First-principles data

Crystal	Space group	System	Method	Remark	Result
Ca2TiO4	I4/mmm	-	HSE03	-	computed min. direct gap 3.537 eV
FeCoSi	P3m1	(11-20) biaxial strain, ε = +2%	r2SCAN	-	density of states within about 0.2 eV of the Fermi energy 0.254 states/eV per atom; spin polarization ratio near the Fermi energy 82.16 %; largest atomic spin magnetic moment 2.869 μ_B
Ta5Al2C3	R-3m	-	PBEsol	-	cell volume per atom 13 Å³ per atom
Hf3AuN	Pm-3m	(110) biaxial strain, ε = -2%	PBEsol	-	density of states within about 0.2 eV of the Fermi energy 0.557 states/eV per atom; E_strained − E_unstrained 13.85 meV per atom; average in-plane stress (tensile positive) -6.940 GPa
Sc3Hf2N4	R-3m	uniaxial strain ε = +0.5% along [0001]	r2SCAN+D3(BJ)-ATM	-	computed band gap 0.0 eV
NbSiC2	P3m1	-	SevenNet-l3i5 (machine-learned potential)	without LO-TO splitting	highest-frequency Γ mode without LO–TO splitting 792 cm⁻¹
BaPbSn2O6	Amm2	(001) biaxial strain, ε = -1%	HSE06@PBE	-	computed band gap 2.6 eV
Ru3Ga2B2	Cmmm	-	PBEsol	-	K0 246 GPa
RuCo2Ni	Cm	applied [100]–[010] shear of +1.5%	PBEsol	-	net magnetic moment μ 0.7 μ_B/atom
GaIn3AlN5	R3m	-	PBEsol	-	cell volume per atom 14 Å³ per atom
GaBN2	P-4m2	-	r2SCAN	-	hole effective mass (harmonic mean over directions) 0.535 m_e; G_Hill 182.8 GPa; E_VRH 446.9 GPa; C11 535.4 GPa; C12 61.04 GPa
HfSnPt2S8	C2/c	-	LAK	doubtful	electron effective mass m* 0.47 m_e
YAuO2	P63/mmc	-	PBE0	-	computed min. direct gap 4.437 eV
Hf2MoGa2	P4/mbm	-	PET-OMAD-S (machine-learned potential)	-	C11 158.6 GPa; C12 189.9 GPa; C13 112.0 GPa; C33 174.7 GPa; C44 97.92 GPa
Hf2TlC MAX phase	-	uniaxial strain ε = +1.5% along [0001]	LDA	-	computed band gap 0.0 eV
TiPt2Ni	I4/mmm	-	PBEsol	-	cell volume per atom 14 Å³ per atom